Calculated properties

With r²SCAN with HSE06 band edges, we obtain for a NiGa contact to InGaP<sub>2</sub>(001) (remark: this method failed a lab check: a barrier's change between two contacts on one III–V crystal; this method failed a lab check: a barrier's change between two nitrides or other such compounds on Si or Ge) a barrier height Φ<sub>Bn</sub> of 0.770 eV and a barrier height Φ<sub>Bp</sub> of 0.963 eV.

With r²SCAN+rVV10, we obtain for tetragonal CoPt(001) grown on cubic InP(100) a shortest interatomic distance across the interface of 2.31 Å and a potential step due to the interface dipole of -0.723 eV.

With r²SCAN+rVV10, we obtain for trigonal TiSe<sub>2</sub>(0001) grown on orthorhombic SnS(100) (remark: this method failed a lab check: work of separation) a work per unit area to separate the interface into two free surfaces of 0.394 J/m2.

Calculations on SiO<sub>2</sub>(110) (I-42d) grown on hexagonal BN(0001), coincidence cell 2 with r²SCAN+rVV10 yield a work per unit area to separate the interface into two free surfaces of 0.554 J/m2, a shortest interatomic distance across the interface of 1.54 Å and a potential step due to the interface dipole of 1.69 eV.